Calculated properties

| Compound | Space group | System | Theory | Remark | Result |
|---|---|---|---|---|---|
| CF2 on the bare TiN(100) surface | - | molecular adsorption, coverage 0.86 nm⁻² | r²SCAN+rVV10 | - | shortest F(adsorbate)-Ti(surface) bond length 2.41 angstrom; shortest C(adsorbate)-Ti(surface) bond length 2.12 angstrom; shortest C(adsorbate)-N(surface) bond length 1.39 angstrom; largest-magnitude change in C-F bond length on adsorption (signed) 0.149 angstrom |
| H2Se on the bare ruthenium (0001) surface | - | coverage 0.99 per nm², reacted: split into Se (on Ru) and 2 × H (on Ru), 2 Se-H bonds opened | r²SCAN+rVV10 | this method missed its lab check; other products may be lower | E_ads for reactive adsorption from the gas phase (negative if exothermic) -4.48 eV |
| gaseous Mg(OH) | - | name: hydroxomagnesium | ωB97M-V//ωB97X-D3(BJ) | - | cation energy change on optimisation from the neutral molecule's geometry -0.08 eV; energy change of the anion on relaxation from the neutral geometry -0.07 eV |
| O vacancy near the interface of the (001) face of monoclinic HfO2 on amorphous SiO2 | - | 1.5 Å into the monoclinic HfO2 from interface 1, total charge +1, reaction: H in the O vacancy → the vacancy + H on a nearby anion | HSE06 + transition-state theory with a kT/h prefactor | one path at one site in one model; not checked against measurements | log10(kf/s⁻¹) with zero-point energy correction at 125 °C -16.7; log10(kf/s⁻¹) with zero-point energy correction at 400 °C -4.3; log10 of the backward rate constant in s⁻¹, including ZPE correction, at 125 °C 7.9; log10 of the backward rate constant in s⁻¹, including ZPE correction, at 400 °C 10.2 |
| tetragonal (P42/nmc) ZrO2 with Sr on 3.12% of the cation sites and compensating vacancies on 1.56% of the O sites | - | clamped to the polar phase's (001) plane at +1% biaxial strain, in its own lowest orientation, one quasi-random Zr31SrO63 cell | r²SCAN+rVV10 | the tetragonal cell is distorted, and is tetragonal only on average | crystallographic density 5.871 g/cm³; effective polar optical phonon frequency 174 cm^-1 |
| gas-phase reaction TaCl2(NH2)3 → TaCl(NH2)3 + Cl | - | - | ωB97M-V//PBE0-D3(BJ) | - | ΔH_diss(298 K) of the bond 410.7 kJ mol⁻¹; G(products) − G(reactants) at 298 K and 1 bar 364 kJ mol⁻¹; G(products) − G(reactants) at 500 K and 1 bar 333 kJ mol⁻¹; G(products) − G(reactants) at 700 K and 1 bar 302 kJ mol⁻¹ |
| gaseous Au(PH3) | - | name: (phosphine)gold | binary-encounter-Bethe (BEB) theory on Hartree-Fock orbitals with an ωB97M-V threshold | not checked against measurements; Hartree-Fock's electronic state may differ from DFT's | Maxwellian-averaged ionization rate coefficient at an electron temperature of 2 eV 1.1e-15 m³/s; Maxwellian-averaged ionization rate coefficient at an electron temperature of 3 eV 5.3e-15 m³/s; Maxwellian-averaged ionization rate coefficient at an electron temperature of 5 eV 2.3e-14 m³/s; Maxwellian-averaged ionization rate coefficient at an electron temperature of 10 eV 9.2e-14 m³/s |
| L12 TaRh3 | - | DFT-r2SCAN optimised crystal structure | LAK + Boltzmann transport with a constant mean free path | the same calculation in r2SCAN missed its lab check | apparent carrier concentration from the magnitude of the mean Hall coefficient at 295 K 6.09 ×10²² cm⁻³; Hall mobility at 295 K divided by the mean free path in nm 1.00 cm2/V·s |
| Al(CH3)2F on the Al-terminated (100) surface of RuAl | - | - | detailed balance with unit sticking on r²SCAN+rVV10//rev-vdW-DF2 | the same calculation in rev-vdW-DF2 missed its lab check on binding energies | lg(k_des/s⁻¹) at T = 200 °C -3.9; lg(k_des/s⁻¹) at T = 300 °C 0.0; lg(k_des/s⁻¹) at T = 400 °C 2.7 |
| antipolar orthorhombic (Pbca) HfO2 with Zr on 50% of the cation sites, with the dopants filling adjacent cation planes in turn, normal to the polar phase's c axis | - | Hf16Zr16O64 cell at its equilibrium lattice parameters | LDA | - | min(apc, bpc, cpc) 4.967 angstrom; intermediate axis length of the pseudocubic unit cell 5.016 angstrom; pseudocubic long-axis length 5.194 angstrom |
| amorphous Al2O3 with 7.2 OH per nm² | - | C atom (in C3H7Cl2Si; bonded to 2 H and 2 C) of reacted Si(nPr)Cl3 (split into C3H7Cl2Si (on O) and Cl (with no bond to the surface)), coverage 0.90 per nm² | HSE06 ΔSCF on r²SCAN+rVV10 geometries | not checked against measurements; one small patch, and a learned potential made the glass; the surface is metastable, as it has a lower form; other products may be lower | core-level C 1s binding-energy shift (relative to C bonded to 2 H and 2 C in gaseous Si(nPr)Cl3) -0.95 eV |
| amorphous phase of InGaZnO4 (270 K/ps quench) | - | O atom (bonded to 1 Ga and 2 Zn; 3.97 Å from the defect) at an O vacancy (charge 0; the missing O was bonded to 1 In, 1 Ga and 2 Zn; nearest metals Zn at 1.8 Å, Ga at 1.9 Å, In at 2.0 Å, Zn at 2.5 Å and Zn at 3.7 Å) | HSE06 on r²SCAN geometries | such values missed their lab check; a learned potential made the glass | C_Q (e²qQ/h) of ¹⁷O 5.03 MHz |
| the reaction SiBr3I* → SiBr2I* + Br* on Si-terminated TaSi2(10-12) | - | - | harmonic transition-state theory on optB88-vdW//rev-vdW-DF2 | the same calculation in rev-vdW-DF2 missed its lab check on barriers | log10 kf(200 °C) in s⁻¹ 8.7; log10 kf(300 °C) in s⁻¹ 9.4; log10 kf(400 °C) in s⁻¹ 9.8; log10 of the reverse reaction rate per site in s⁻¹ at unit coverages and 300 °C -3.4; log10 of the probability of reaction per surface impingement from the gas at 300 °C -2.5 |
| a-In–Ga–Zn–O with cation ratio In:Ga:Zn = 10:1:1 | - | In atom (bonded to 6 O; 3.98 Å from the defect) at interstitial H (charge -1; as H on metal; nearest metals In at 1.9 Å, In at 1.9 Å, In at 2.4 Å, Zn at 2.7 Å and In at 3.0 Å) | r²SCAN | such values missed their lab check, which had only other elements; a learned potential made the glass; usually not the lowest form at this charge; the sign means little, as η is near 1 | ¹¹⁵In C_Q -113 MHz; asymmetry parameter η of the electric field gradient tensor 0.92 |
| unmodified cobalt (0001) | - | ordered monolayer of the sulfonic acid C18H38O3S (R-SO3H → RSO3* + ½ H2, R = octadecyl), molecular coverage 3.81 nm⁻², 1 per periodic cell | rev-vdW-DF2 | - | number of gauche defects in the tails 0 per cell; average number of bonds between adsorbate and surface, Nb 2 per molecule; average O–Co bond length (molecule–surface) 1.99 angstrom |
| free pair of neutral krypton and strontium atoms | - | lowest electronic state found, head-on collision, vs. center-of-mass energy | scalar-relativistic PBE0 | not checked against measurements | minimum approach distance at an energy of 1000 eV 0.629 angstrom; minimum approach distance at an energy of 3000 eV 0.4466 angstrom |
| surface reaction SiH2I_ads → SiHI_ads + H_ads on single-crystal Mo(110) | - | - | rev-vdW-DF2 | this method missed its lab check | activation energy from the adsorbed reactant 0.11 eV |
| free pair of neutral lithium and rhodium atoms | - | lowest electronic state found, head-on collision, vs. center-of-mass energy | scalar-relativistic PBE0 | not checked against measurements | minimum approach distance at an energy of 1000 eV 0.3211 angstrom; minimum approach distance at an energy of 3000 eV 0.1881 angstrom |
| gas-phase reaction BMe2(vinyl) → BMe2 + vinyl | - | - | PBE0-D3(BJ) | - | d_reactant(B-C), leaving ligand 1.558 angstrom; total Wiberg-Mayer bond order to the dissociating ligand 1.03; relaxed force constant of the cleaved bond, before cleavage 389 N/m; total Bader charge of the departing ligand in the reactant complex -0.68 e; vertical electronic dissociation energy (unrelaxed fragments) 511 kJ mol⁻¹ |
| bare W(110) slab | - | triethylaluminium adsorbed on a full inhibitor layer of aniline (bound by aniline → C6H6N* + ½ H2; 2.0 per nm²), A = 1.48 nm² per cell | transition-state theory on optB88-vdW//r²SCAN+rVV10 | not checked against measurements; the inhibitors move aside, over an unknown barrier; with estimated vibrations | Arrhenius parameter Ea of molecular desorption at 250 °C 2.07 eV; 150 °C rate constant for desorption as the intact molecule, as log10(k/s⁻¹) -4.3; 250 °C rate constant for desorption as the intact molecule, as log10(k/s⁻¹) 0.5; 350 °C rate constant for desorption as the intact molecule, as log10(k/s⁻¹) 3.7 |
| gaseous Al(OAc)3 | - | name: tris(acetato)aluminium | ωB97M-V//ωB97X-D3(BJ) | not checked against measurements | IE_v 11.14 eV; adiabatic ionization energy (rearranged cation) 9.64 eV |
| NiSi | Pnma | chlorine incorporated on the silicon sublattice | r²SCAN + defect scattering theory | not checked against measurements | Δρ0,avg/c in the dilute limit 36.4 μΩ cm per at.%; specific residual resistivity along the a axis (dilute limit) 33.0 μΩ cm per at.%; residual resistivity increase per at.% of defects along [010], dilute limit 31.3 μΩ cm per at.%; specific residual resistivity along the c axis (dilute limit) 44.9 μΩ cm per at.% |
| otherwise clean Ge(001)-2×1 | - | reaction H* + H* → H2(g) (recombinative desorption) at neighbouring atoms of two dimers in one row (Ge-H and Sn-H), 2.56 nm² cell | RPBE//r²SCAN+rVV10 | r2SCAN+rVV10 missed its lab check on barriers | activation energy Ea 1.06 eV; reverse barrier from the adsorbed products 0.81 eV |
| La/Na co-substituted Sr2TiO4 (Ruddlesden-Popper phase, 1 La and 1 Na replacing Sr in 4 f.u.) | - | lowest-energy configuration found, relaxed to zero stress, space group Cm | r²SCAN+rVV10 | not checked against measurements | Na effective coordination number 8.6; greatest distance of any Na atom from its ideal site 0.07 angstrom; average Sr–ligand bond length 2.652 angstrom; minimum bond length around Sr 2.428 angstrom; Sr effective coordination number 8.6; greatest distance of any Sr atom from its ideal site 0.07 angstrom |